Simulation summary

crystal & symmetry & case & theory & remark & formation energy [eV/atom] & measured \\
\hline
Ni2In-type strontium hydride & - & - & hybrid DFT (HSE06) & - & -0.5 & SrH2 (Pnma): formation enthalpy -179.9 kJ/mol (298 K) \\
Zr2Ir2GaAl & P-6m2 & - & DFT (LDA) & doubtful: it includes the strain energy of another functional's geometry & -0.8 & - \\
orthorhombic Cu$_4$Al$_3$ & Immm, #71 & - & PET-MAD-S 1.6 (machine-learned potential) & - & -0.2 & - \\
rhombohedral Ti$_3$Co$_4$Pt & R$\bar{3}$m, #166 & - & PET-OMat-S (machine-learned potential) & - & -0.5 & - \\
Sn2GeSeTe2 & P3m1 & - & DFT (PBEsol) & - & -0.3 & - \\
K2AcBiTe4 & P2/m & - & PET-MAD-S 1.6 (machine-learned potential) & - & -1.2 & - \\
tetragonal Ti$_8$Fe$_3$Ag & P4/mmm, #123 & - & DFT (r2SCAN) & - & -0.1 & - \\
trigonal CsLaPbF$_6$ & P321, #150 & P3 ordering, 40% unlike pairs & PET-MAD-S 1.6 (machine-learned potential) & - & -3.5 & - \\